compound & space group & method & result \\
\hline
Sc6As2PS3 & C2/m & HSE & density of states within about 0.4 eV of the Fermi level 0.323 states/eV per atom \\
Sc3LaAl8 & P3m1 & r²SCAN+SOC & density of states within about 0.4 eV of the Fermi level 0.561 states/eV per atom \\
TaNb2AlB8 & P6/mmm & MS2 & density of states within about 0.4 eV of the Fermi level 0.242 states/eV per atom \\
A15 Mo$_{3}$Ga & - & r²SCAN & density of states within about 0.4 eV of the Fermi level 0.417 states/eV per atom; shear modulus (Hill average) 126.6 GPa; Young's modulus (Hill average) 323.9 GPa; elastic constant C11 453.8 GPa; elastic constant C12 140.0 GPa; elastic constant C44 109.6 GPa \\